crystal & symmetry & system & functional & remark & result \\
\hline
Cd2AuZr & #123 & constrained to the ZrAuIn2 lattice & SCAN & - & density of states within about 0.2 eV of the Fermi level 0.873 states/eV per atom; mean Fermi velocity 4.359 10⁵ m/s \\
rhombohedral NiLaO3 & - & - & PBEsol+SOC & - & density of states within about 0.2 eV of the Fermi level 0.391 states/eV per atom \\
CrB-type NbB & - & +0.8% biaxial strain parallel to (001) & PBEsol & - & density of states within about 0.2 eV of the Fermi level 0.243 states/eV per atom; mean Fermi velocity 5.938 10⁵ m/s; energy relative to the unstrained cell 2.615 meV/atom; mean in-plane stress, positive in tension 4.591 GPa \\
RuHfTi4 & #123 & - & HSE06 & - & density of states within about 0.2 eV of the Fermi level 0.765 states/eV per atom; shear modulus (Hill average) 75.64 GPa; Young's modulus (Hill average) 192.0 GPa; elastic constant C11 283.6 GPa; elastic constant C12 58.99 GPa; elastic constant C13 97.48 GPa \\
Heusler Co2MnSb & Fm-3m & at 6 GPa & r²SCAN+SOC & - & density of states within about 0.2 eV of the Fermi level 0.184 states/eV per atom; largest spin moment on one atom 3.611 μB; largest orbital moment on one atom, in size 0.038 μB \\
SnTe & P63mc & - & r²SCAN+rVV10 & - & density of states within about 0.2 eV of the Fermi level 0.059 states/eV per atom \\
Mo2Ti & #65 & - & WC & - & density of states within about 0.2 eV of the Fermi level 1.118 states/eV per atom \\
AuYSi & #187 & - & PBEsol & - & density of states within about 0.2 eV of the Fermi level 0.465 states/eV per atom; mean Fermi velocity 6.008 10⁵ m/s; shear modulus (Hill average) 48.04 GPa; Young's modulus (Hill average) 123.3 GPa; elastic constant C11 237.7 GPa; elastic constant C12 90.06 GPa \\
InGa3NAs3 & Pm & +3% biaxial strain in the (010) plane, other dimensions held & TM & - & density of states within about 0.2 eV of the Fermi level 0.063 states/eV per atom \\
LiTi2Sb3 & #115 & constrained to the Ti2ZnSb3 lattice & PBEsol & - & density of states within about 0.2 eV of the Fermi level 0.750 states/eV per atom; Drude plasma energy (mean over directions) 2.592 eV; Drude plasma energy (in the basal plane) 2.805 eV; Drude plasma energy (along c) 2.103 eV; resistivity times mean free path, ρλ (mean over directions) 20.44 10⁻¹⁶ Ω m²; resistivity times mean free path, ρλ (in the basal plane) 18.82 10⁻¹⁶ Ω m² \\
WMgF6 & #225 & - & r2SCAN & doubtful: the average over energy may be far from the value at the Fermi level itself, and can even change the other way & density of states within about 0.2 eV of the Fermi level 1.826 states/eV per atom \\
Ga4Au2YCa & #38 & - & HSE06 & - & density of states within about 0.2 eV of the Fermi level 0.185 states/eV per atom \\
NiPdV & #187 & - & r2SCAN & - & density of states within about 0.2 eV of the Fermi level 0.720 states/eV per atom; mean Fermi velocity 4.224 10⁵ m/s \\
Zn2Mg2Sr & #12 & - & r2SCAN & - & density of states within about 0.2 eV of the Fermi level 0.605 states/eV per atom; Drude plasma energy (mean over directions) 5.218 eV; resistivity times mean free path, ρλ (mean over directions) 13.09 10⁻¹⁶ Ω m² \\
Sn3Si7 & I-4m2 & -3% uniaxial strain along [110] & r2SCAN & doubtful: the average over energy may be far from the value at the Fermi level itself, and can even change the other way & density of states within about 0.2 eV of the Fermi level 0.121 states/eV per atom \\
Ca2PdAl3 & R-3m & - & TM & - & density of states within about 0.2 eV of the Fermi level 0.491 states/eV per atom \\
AlAu2Mg & #225 & - & WC & - & density of states within about 0.2 eV of the Fermi level 0.266 states/eV per atom; mean Fermi velocity 13.02 10⁵ m/s \\
CaRu2SiP & I4mm & on the lattice of SrRu2SiP & HISS+SOC & - & density of states within about 0.2 eV of the Fermi level 0.383 states/eV per atom \\
Hf4C3N & Pm-3m & - & PBEsol & - & density of states within about 0.2 eV of the Fermi level 0.184 states/eV per atom \\
YNi2Si2 & I4/mmm & - & HSE06 & - & density of states within about 0.2 eV of the Fermi level 0.413 states/eV per atom \\
A15 InNb3 & - & - & MS0 & - & density of states within about 0.2 eV of the Fermi level 1.441 states/eV per atom \\
Mo5Ti2Ta & #139 & - & r²SCAN+SOC & - & density of states within about 0.2 eV of the Fermi level 1.068 states/eV per atom \\
ZrHfC & #156 & - & r²SCAN+rVV10 & - & density of states within about 0.2 eV of the Fermi level 0.610 states/eV per atom; mean Fermi velocity 3.404 10⁵ m/s; Drude plasma energy (mean over directions) 3.651 eV; Drude plasma energy (in the basal plane) 4.106 eV; Drude plasma energy (along c) 2.503 eV; resistivity times mean free path, ρλ (mean over directions) 16.05 10⁻¹⁶ Ω m² \\
NbTiSe4 & #10 & -1% biaxial strain parallel to (001) & vdW-DF3-opt2 & - & density of states within about 0.2 eV of the Fermi level 0.492 states/eV per atom; energy relative to the unstrained cell 2.209 meV/atom; mean in-plane stress, positive in tension -1.606 GPa \\